Simulation summary

Q: What does r2SCAN+rVV10 give for K2AgCaCl5 (Cmc21, No. 36)?
A: The theoretical energy band gap is 3.60 eV.

Q: What does r2SCAN+U give for Na2CeScCl8 (P2/m)?
A: The shortest Sc–Cl bond length is 2.45 angstrom, the shortest Ce–Cl bond length is 2.70 angstrom and the shortest Na–Cl bond length is 2.75 angstrom.

Q: What does r2SCAN+U give for ordered Zr0.5Ti0.5F3 (R-3m, No. 166)?
A: The mean Zr Bader volume is 10.0 Å3, the mean Ti Bader volume is 10.9 Å3 and the mean F Bader volume is 17.0 Å3.

Q: What does r2SCAN meta-GGA give for Sr2MgAg2 (C2/c, No. 15)?
A: The absolute value of the nuclear quadrupole coupling constant of magnesium is 3.01 MHz, the highest nuclear quadrupole resonance frequency of magnesium is 0.859 MHz, the electric field gradient (EFG) V_zz at silver nuclei is 6.53 ×10²¹ V/m² and the EFG asymmetry parameter η at the Ag site is 0.68.